formula; space group; theory; result
Hf2PSe; R3m; r2SCAN meta-GGA; D(EF) with spin-orbit interaction 0.57 per eV per atom
monoclinic HfRh2Pt8; C2/m, no. 12; r2SCAN meta-GGA; "D(EF) with spin-orbit interaction 1.13 per eV per atom; cohesive energy with SOC 5.65 eV atom⁻¹"
tetragonal Ni6SbTe2; I4mm, no. 107; r2SCAN meta-GGA; D(EF) with spin-orbit interaction 0.63 per eV per atom
K2Hg2Bi; Immm; r2SCAN+rVV10; D(EF) with spin-orbit interaction 0.38 per eV per atom